First-principles data

At the vdW-DF3-opt1 level, tetragonal Ta2VNi [P4/mmm, #123] shows a DOS within ~0.2 eV of E_F of 1.054 states/eV per atom and an average Fermi velocity of 3.207 10⁵ m/s.

According to LDA, hexagonal HfSeTe [P63mc, #186] has a DOS within ~0.2 eV of E_F of 0.217 states/eV per atom.

According to r²SCAN, trigonal Al3Ru2 [P-3m1, #164] (cell parameters taken from Al3Ni2) has a DOS within ~0.2 eV of E_F of 0.250 states/eV per atom.

According to vdW-DF3-opt1, tetragonal CaZnGa6 [P4/mmm, #123] has a DOS within ~0.2 eV of E_F of 0.337 states/eV per atom.